First-principles data

Task: estimate the DFT (PBE) result for Pb2Cs2Cl3Br3 (P-4m2, tetragonal).
Answer: heat of formation -1.47 eV/atom

Q: What does DFT-LDA give for GaZrHf (Ima2, orthorhombic) (in the unit cell of HfZrAl)?
A: The D(E) averaged from about 0.2 eV below to about 0.2 eV above E_F is 0.969 states/eV per atom.

Task: estimate the GFN1-xTB (tight binding) result for Al6P4AsSb (Cm, monoclinic).
Answer: bulk modulus K 70 GPa

Q: What does r2SCAN meta-GGA give for PtIrGe2 (Pmn21, orthorhombic) (under biaxial strain of +1.6% in the (001) plane)?
A: The cell volume per atom is 16.2 Å^3/atom.